First-principles data

HSE06 gives LiLa2CuO2S2 (space group P-4m2) a calculated largest spacing between adjacent energy levels near the Fermi level of 3.424 eV and a calculated energy of the lowest unoccupied state relative to the highest occupied state of 3.424 eV.
N12-SX gives indium on the zinc site (next to 4 S) in Zn3S2Se (space group I-4m2) (1 of 15 replaced) a calculated largest spacing between adjacent energy levels near the Fermi level of 1.955 eV, a calculated energy of the lowest unoccupied state relative to the highest occupied state of 0.212 eV, a net magnetic moment of the simulation cell (spin only) of 0.990 μ_B and a highest spin magnetic moment among all atomic sites of 0.300 μ_B.